Computed values

reaction MoH2Cp2* → MoHCp2* + H* on Mo(110) precovered with 1.1 (Cp) per nm², 1.75 nm² cell
functional: r2SCAN+rVV10//rev-vdW-DF2
remark: the same calculation in rev-vdW-DF2 missed its lab check on clean surfaces' barriers; it may split as it lands; the barrier may be far too high, as the path may not begin at the reactant's lowest pose; only an estimate, as no saddle converged
activation barrier from the adsorbed reactant: 0.40 eV